Simulation summary

Calculations on C<sub>14</sub>H<sub>13</sub>ClCuN<sub>2</sub>O<sub>6</sub> [P-1, #2] with r2SCAN+rVV10 yield a Cl quadrupolar coupling magnitude of 27.3 MHz and a highest-frequency Cl NQR line of 13.7 MHz.

Calculations on tetragonal Ni₂RhInB [P4/mmm, no. 123] with r²SCAN yield a B quadrupolar coupling magnitude of 0.100 MHz and a highest-frequency B NQR line of 0.050 MHz.

With r²SCAN, we obtain for LiSr3BiO6 [C2/c] a Bi quadrupolar coupling magnitude of 18.7 MHz and a highest-frequency Bi NQR line of 3.02 MHz.

Calculations on MnSrF<sub>6</sub> [R-3, #148] with r2SCAN+U yield a Mn quadrupolar coupling magnitude of 1.95 MHz, a highest-frequency Mn NQR line of 0.586 MHz, an electric field gradient V<sub>zz</sub> at F of 13.6 ×10²¹ V/m² and an EFG asymmetry parameter η at the F site of 0.10.

Calculations on C10H9AuBrNS [P-1] with r2SCAN+rVV10 yield a S quadrupolar coupling magnitude of 28.6 MHz, a highest-frequency S NQR line of 15.0 MHz, an electric field gradient V<sub>zz</sub> at Br of 30.4 ×10²¹ V/m², an EFG asymmetry parameter η at the Br site of 0.09, a Br quadrupolar coupling magnitude of 227 MHz and a highest-frequency Br NQR line of 114 MHz.

Calculations on C<sub>17</sub>H<sub>17</sub>ClIN<sub>3</sub>O [Cc, #9] with r2SCAN+rVV10 yield an I quadrupolar coupling magnitude of 35.4 MHz, a highest-frequency I NQR line of 10.1 MHz, an electric field gradient V<sub>zz</sub> at Cl of 35.1 ×10²¹ V/m², an EFG asymmetry parameter η at the Cl site of 0.15, a Cl quadrupolar coupling magnitude of 69.3 MHz and a highest-frequency Cl NQR line of 34.8 MHz.

Calculations on NiCaGe [I4<sub>1</sub>md, #109] with r²SCAN yield a Ni quadrupolar coupling magnitude of 11.8 MHz, a highest-frequency Ni NQR line of 6.34 MHz, an electric field gradient V<sub>zz</sub> at Ge of -8.76 ×10²¹ V/m², an EFG asymmetry parameter η at the Ge site of 0.88, a Ge quadrupolar coupling magnitude of 41.5 MHz and a highest-frequency Ge NQR line of 6.46 MHz.

With r²SCAN, we obtain for GaTi<sub>3</sub>N [P4/mbm, #127] a N quadrupolar coupling magnitude of 0.947 MHz and a highest-frequency N NQR line of 0.710 MHz.

Calculations on TaTiSi<sub>2</sub>Sb<sub>2</sub> [P4mm, #99] with r²SCAN yield a Ta quadrupolar coupling magnitude of 1071 MHz, a highest-frequency Ta NQR line of 230 MHz, an electric field gradient V<sub>zz</sub> at Si of -4.76 ×10²¹ V/m² and an EFG asymmetry parameter η at the Si site of 0.04.

Calculations on GaZn<sub>2</sub> [I4/mmm, #139] with r²SCAN yield a Ga quadrupolar coupling magnitude of 44.4 MHz and a highest-frequency Ga NQR line of 22.2 MHz.

With r²SCAN, we obtain for ScAm2TaO6 [P21/c] a Ta quadrupolar coupling magnitude of 325 MHz and a highest-frequency Ta NQR line of 66.6 MHz.

With r²SCAN, we obtain for InVTi<sub>6</sub> [R-3m, #166] an In quadrupolar coupling magnitude of 8.26 MHz and a highest-frequency In NQR line of 1.38 MHz.